DFT results

the Bethe-Salpeter equation for an X-ray absorption spectrum (on r²SCAN's bands) predicts that cubic BiRhS (P213) has a S K-edge XANES first-peak cross section (BSE) of 0.26 Mb.

the Bethe-Salpeter equation for an X-ray absorption spectrum (on r²SCAN's bands) predicts that orthorhombic HgZn2S3 (Fdd2) (element: S, site: S2) has a S K-edge XANES first-peak cross section (BSE) of 0.23 Mb.